First-principles data

Fe2InSb (#4) was studied in PET-OMat-S (machine-learned potential), where its bulk modulus equals 61 GPa. Within DFT-r2SCAN, an oP10-iron tetraboride(010) slab (film thickness 10.5 Å) (remark: doubtful) is found to have a density of states within about 0.2 eV of the Fermi level of 0.236 states/eV per atom. Within DFT-PBEsol, the (010) surface of Sc2AlN3 (C2/c) (4.6 Å film) is found to have a work function of 3.5 eV. A neutral S-on-Se antisite defect (S(Se)) in ZrTiS2Se2 (#164) (24 atoms per supercell, pure elements as reference) was studied in PET-MAD-S 1.6 (machine-learned potential) (remark: doubtful: it includes the strain energy of another functional's geometry), where its formation energy equals -0.5 eV.